## a shorted capacitor of polar (Pca21) Hf0.5Zr0.5O2 (111) between Rh(111) electrodes, 6 cation planes thick, ordered alloy, fcc Rh strained to fit the film, abrupt single-domain model, polarization counted from cubic fluorite, with 1 O removed for each outermost cation at its top interface
RPBE on r²SCAN+rVV10 geometries results
remark: not checked against measurements
ΔΦ$_{Bn}$ (mean of top and bottom interfaces, up minus down polarization): -0.22 eV
[E(P↑) − E(P↓)]/A: 0.29 J/m²

## wurtzite Al$_{0.67}$Sc$_{0.33}$N(0001) film sandwiched between two Pt(111) electrodes under short-circuit boundary conditions, 8 cation planes thick, ordered alloy with zigzag chains of the rarer cation, fcc Pt strained to fit the film, abrupt single-domain model, with Mo in place of the metal of the electrode's first plane at its top interface
LDA on r²SCAN+rVV10 geometries results
remark: not checked against measurements; an electrode reconstructed
ΔΦ$_{Bn}$ (mean of top and bottom interfaces, up minus down polarization): 0.09 eV
[E(P↑) − E(P↓)]/A: 2.43 J/m²

## short-circuited RuAl(110)/Hf$_{0.5}$Zr$_{0.5}$O$_{2}$(001)/RuAl(110) capacitor with a ferroelectric Pca2_1 film, 8 cation planes thick, ordered alloy, CsCl-type RuAl strained to fit the film, abrupt single-domain model, polarization counted from cubic fluorite, with 1/2 O removed and 1/2 F added for each outermost cation at its top interface
PBEsol on r²SCAN+rVV10 geometries results
remark: not checked against measurements
ΔΦ$_{Bn}$ (mean of top and bottom interfaces, up minus down polarization): 0.32 eV
[E(P↑) − E(P↓)]/A: -0.24 J/m²

## a shorted capacitor of polar (Pca21) ZrO2 (111) between Ru(0001) electrodes, 6 cation planes thick, hcp Ru strained to fit the film, abrupt single-domain model, polarization counted from cubic fluorite, with 1/2 O added and 1/2 H added for each outermost cation at its top interface
PBEsol on r²SCAN+rVV10 geometries results
remark: not checked against measurements
ΔΦ$_{Bn}$ (mean of top and bottom interfaces, up minus down polarization): 0.07 eV
[E(P↑) − E(P↓)]/A: -0.46 J/m²

## short-circuited W(110)/Pca2_1-Hf$_{0.5}$Zr$_{0.5}$O$_{2}$(001)/W(110) heterostructure, 8 cation planes thick, ordered alloy, bcc W strained to fit the film, abrupt single-domain model, polarization counted from cubic fluorite, with Zr in place of all the outermost cations at its top interface
PBEsol on r²SCAN+rVV10 geometries results
remark: not checked against measurements
ΔΦ$_{Bn}$ (mean of top and bottom interfaces, up minus down polarization): 0.01 eV
[E(P↑) − E(P↓)]/A: -0.02 J/m²

## a shorted capacitor of wurtzite Al0.67Sc0.33N (0001) between Mo(110) electrodes, 8 cation planes thick, ordered alloy with zigzag chains of the rarer cation, bcc Mo strained to fit the film, abrupt single-domain model, with Al in place of the metal of the electrode's first plane at its top interface
TASK on r²SCAN+rVV10 geometries results
remark: not checked against measurements; an electrode reconstructed
ΔΦ$_{Bn}$ (mean of top and bottom interfaces, up minus down polarization): 0.14 eV

## shorted metal-ferroelectric-metal structure of Pca2_1 HfO$_{2}$(001) with Ti-terminated TiN(111) as top and bottom electrodes, 8 cation planes thick, rock-salt TiN strained to fit the film, abrupt single-domain model, polarization counted from cubic fluorite, with 1/2 O removed for each outermost cation at its top interface
LDA on r²SCAN+rVV10 geometries results
remark: not checked against measurements; electrons in the film probably pin an interface's barrier
ΔΦ$_{Bn}$ (mean of top and bottom interfaces, up minus down polarization): -0.43 eV

## short-circuited Ru(0001)/Pca2_1-Hf$_{0.5}$Zr$_{0.5}$O$_{2}$(111)/Ru(0001) heterostructure, 6 cation planes thick, ordered alloy, hcp Ru strained to fit the film, abrupt single-domain model, polarization counted from cubic fluorite, with Sn in place of all the outermost cations at its top interface
r²SCAN+rVV10 results
remark: not checked against measurements
ΔΦ$_{Bn}$ (mean of top and bottom interfaces, up minus down polarization): -0.32 eV
[E(P↑) − E(P↓)]/A: -0.37 J/m²
V$_{TE}$ at which both polarities are equally favorable in energy (first-order estimate): 0.61 V